Task: estimate the DFT (r2SCAN) result for an Y atom occupying a La lattice site in Hf2CuLaN4 (Cmcm) (1 in 6).
Answer: lattice parameter along the a axis 3.293 Å, unit-cell parameter b 10.92 Å, unit-cell parameter c 11.19 Å, average of the 2 shortest interatomic distances from the doping site 2.321 Å and volume change per atom -0.808 %

Task: estimate the WC result for Pb2Bi3LaSn2O12 (R3) (remark: doubtful: it includes the strain energy of another functional's geometry).
Answer: energy relative to the composition-weighted average of SnBi2PbO6 and SnLa2PbO6 in their R3 forms -0.863 meV per atom

Q: What does hybrid DFT (HSE06) give for a neutral Ru-on-Te antisite (3-fold site) in Ru3Te8 (R-3) (33-atom cell)?
A: The calculated energy separation between the highest filled and lowest empty states is 0.045 eV.

Q: What does DFT (LDA) give for the (001) surface of Ga3La (C2/m) (13.9 Å film)?
A: The near-Fermi-level density of states (DOS, window half-width ≈ 0.2 eV) is 0.371 states/eV per atom.

Q: What does r²SCAN+D3(BJ) give for Br substituting for Se (next to 1 Mo and 2 Re) in a sheet of TaMoReSe6 (1 in 18)?
A: The total magnetization of the cell is 1 μ_B and the maximum site-projected spin moment is 0.385 μ_B.

Task: estimate the DFT-PBEsol result for Al7Ag3 (C2/m).
Answer: lowest zone-center optical phonon frequency (negative if imaginary) 42.23 cm-1

Task: estimate the hybrid DFT (HSE06) result for Au3Y (Pmmn).
Answer: near-Fermi-level density of states (DOS, window half-width ≈ 0.2 eV) 0.265 states/eV per atom

Q: What does hybrid DFT (HSE06) give for Ga2InP2Sb (Cm)?
A: The shortest interatomic distance is 2.370 Å.

Task: estimate the DFT-PBEsol result for a Zn atom occupying a Ga lattice site in AlGaCaS4 (C2/c) (1 in 6).
Answer: ΔE_sub 1.09 eV

Task: estimate the DFT (r2SCAN) result for the (110) surface of ordered MgSe0.5Te0.5 (I-42d) (8.8 Å film).
Answer: VBM depth below vacuum 6.16 eV

Task: estimate the DFT-PBEsol result for an O atom occupying a N lattice site in PdCr3N (Pm-3m) (25% O) (remark: not the ground state; doubtful).
Answer: near-Fermi-level density of states (DOS, window half-width ≈ 0.4 eV) 1.269 states/eV per atom

Q: What does DFT-PBEsol give for the (100) surface of Ga2Pd2La (P4/nmm) (8.8 Å film)?
A: The work function is 3.97 eV.